compound, symmetry, case, method, remark, substitution energy E_sub [eV]
rhombohedral CoNiSi₄, "R3̄m, #166", "copper replacing nickel, 1 in every 4 substituted", DFT (LDA), doubtful: it includes the strain energy of another functional's geometry, 1.96
monoclinic ScGaO₃, "Cm, #8", "mercury replacing scandium (6-fold site), 1 in every 6 substituted", r2SCAN+D3(BJ)-ATM, doubtful: it includes the strain energy of another functional's geometry, 9.69
monoclinic HfNbZr₂Ti₂N₆, "Pm, #6", "tin replacing zirconium (site 1 of 2), 1 in every 4 substituted", DFT (r2SCAN), doubtful: it includes the strain energy of another functional's geometry, 6.48
rhombohedral InAlN₂, "R3m, #160", "oxygen replacing nitrogen (next to 1 Al and 3 In), 1 in every 14 substituted", DFT-PBEsol, -, -2.11
cubic NiRuCuAl, "F4̄3m, #216", "palladium replacing nickel, 1 in every 8 substituted", PET-OMat-S (machine-learned potential), -, 0.10
orthorhombic W₂GeSi₃, "Cmmm, #65", "molybdenum replacing tungsten (next to 10 Si), 1 in every 8 substituted", DFT-PBE, doubtful: it includes the strain energy of another functional's geometry, -0.50
Ge5Si3, R3m, "Sb substituting for Si (site 1 of 3), 1 in 12", PET-MAD-S 1.6 (machine-learned potential), -, 0.77
rhombohedral Hf₄C₃N, "R3̄m, #166", "sulfur replacing carbon (site 2 of 2), 1 in every 12 substituted", DFT-PBE, doubtful, 0.18
cubic BaSrNb₂O₆, "Fm3̄m, #225", "lanthanum replacing strontium, 1 in every 4 substituted", DFT-PBE, doubtful, 0.48
trigonal WMoSSe₃, "P3m1, #156", "vanadium replacing molybdenum, 1 in every 4 substituted", PET-OMat-S+D3(BJ) (machine-learned potential), -, -0.16
hexagonal NaAg₂, "P6/mmm, #191", "indium replacing silver, 1 in every 18 substituted", DFT-PBE, doubtful: it includes the strain energy of another functional's geometry, -0.25
rock salt PbSe, -, "antimony replacing lead, 1 in every 16 substituted", DFT-PBE, doubtful, 1.04